Calculated properties

With DD-PBE0, we obtain for ZnAl2O4 spinel (Fd-3m) (-0.75% uniaxial strain along [111]) a calculated band gap of 7.35 eV.